DFT results

At the DFT-r2SCAN level, Rb2NiBr5 in I4mm shows a net magnetic moment μ of 0.12 μ_B/atom. According to DFT (LDA), Hf2N2S in Immm has a V/N of 15.9 Å^3/atom. At the PET-OMat-S (machine-learned potential) level, InGaN2 in P-4m2 (+2% biaxial strain in the (100) plane) shows a strain energy per atom of 10.05 meV/atom and a mean biaxial stress (tension positive) of 5.702 GPa. At the DFT-PBEsol level, CdZn4STe4 in I-4 shows a CBM effective mass of 0.09 mₑ. According to DFT-HSE06, Mg4GeSe4S in Cm has a V/N of 20.3 Å^3/atom. At the DFT (LDA) level, CsHSe in Ama2 shows a V/N of 28.7 Å^3/atom. According to PET-OMat-S (machine-learned potential), SrMgSi in P42/mmc has a V/N of 30.0 Å^3/atom. At the PET-OMAD-S (machine-learned potential) level, Ga4Al3As3Sb4 in R3m shows an isotropic shear modulus μ (Hill approximation) of 30.26 GPa, an aggregate Young's modulus Y (VRH) of 76.58 GPa, a second-order elastic constant C11 of 99.01 GPa, a second-order elastic constant C12 of 33.34 GPa, a second-order elastic constant C13 of 29.16 GPa and a second-order elastic constant C33 of 108.6 GPa. According to G0W0+BSE, cubic strontium chloride (ε_biax = -1.2% in the (111) plane) has an E_b (lowest direct exciton) of 0.766 eV and a n_BSE(589 nm) of 1.793. As measured, unstrained SrCl2 (Fm-3m) has a refractive index of 1.65 (at 589 nm). At the rigid-ion Morse (force field) level, ZrTiGe2O8 in Immm shows a V/N of 10.5 Å^3/atom. According to DFT-r2SCAN, Ni5Al3 in Cmmm (ε_biax = -1% in the (100) plane) has a calculated band-gap energy of 0.00 eV. At the MACE-MPA-0 (machine-learned potential) level, CdZnSSe in P3m1 shows a V/N of 25.0 Å^3/atom. According to DFT-PBEsol, WNb3Si3Ge in Pm has an elastic-constant Debye temperature T_D of 329.6 K. At the DFT-PBEsol level, Mn2Hg2STe3 in R3m shows a formation enthalpy of -0.04 eV per atom. At the DFT-HSE06 level, Al4NAs3 in Pmm2 shows a D(E) averaged from about 0.2 eV below to about 0.2 eV above E_F of 0.011 states/eV per atom. According to DFT-PBEsol, Ta6Mn4CoPd in I4/mmm has a second-order elastic constant C13 of 221.3 GPa, a second-order elastic constant C33 of 290.6 GPa, a second-order elastic constant C44 of 77.53 GPa, a largest on-site spin moment of 1.206 μB, a Poisson's ratio from the Hill-averaged bulk and shear moduli of 0.371 and an aggregate compressional wave velocity V_P of 4.852 km/s.